Simulation summary

r²SCAN predicts that the (0001) surface of PbB2O4 (R3c) has a surface energy of 0.23 J/m². r²SCAN+rVV10 predicts that the (0001) surface plane of hexagonal Au1 Hg2 (P6<sub>3</sub>/mmc) has a surface energy of 0.39 J/m². r²SCAN+rVV10 predicts that the (201) surface plane of monoclinic Hg2 Se3 Te1 Zn2 (C2) has a surface energy of 0.38 J/m². r²SCAN predicts that the (11-20) surface plane of rhombohedral Cu2 Zn15 Zr2 (R-3m) has a surface energy of 1.40 J/m². r²SCAN gives the (102) surface of Hf3TiN2 (Amm2) a surface energy of 2.24 J/m². r²SCAN gives the (110) surface of Sr3AsBr3 (Pm-3m) a surface energy of 0.46 J/m². r²SCAN gives the (001) surface plane of tetragonal Ag1 Hg2 In1 S4 (I-42m) a surface energy of 0.18 J/m². r²SCAN gives the (001) surface plane of tetragonal P3 Pt7 Sc1 Y2 (I-4m2) a surface energy of 1.50 J/m². r²SCAN predicts that the (01-13) surface of Y5Cu4Bi3 (P-3m1) has a surface energy of 0.84 J/m². r²SCAN predicts that the (11-1) surface plane of monoclinic Ca1 Li1 Mg1 N3 Si1 (C2/m) has a surface energy of 1.33 J/m². r²SCAN gives the (100) surface plane of tetragonal F1 S1 Sc1 (P4<sub>2</sub>/mmc) a surface energy of 0.81 J/m². r²SCAN predicts that the (10-1) surface plane of monoclinic N3 Sc2 Ti1 (C2/m) has a surface energy of 1.39 J/m².